Computed values

crystal	system	method	remark	e33 [C/m²]	e31 [C/m²]	e15 [C/m²]	thin-film piezoelectric stress constant e31,f (clamped) [C/m²]
wz-Al$_{0.75}$Sc$_{0.25}$N with Hf and compensating vacancies on 6.25% and 2.08% of the cation lattice sites, respectively	(0001) film at -1% biaxial strain, one quasi-random Al32Sc12Hf3N48 cell, single domain	r2SCAN+rVV10	not checked against measurements	2.52	-0.71	-0.28	-2.11
wurtzite GaN with Ca on 8.33% of the cation sites and Si on 8.33% of the cation sites	(0001) film at +2% biaxial strain, one quasi-random Ga40Ca4Si4N48 cell, single domain	GGA-PBEsol	not checked against measurements	1.11	-0.22	-0.20	-0.57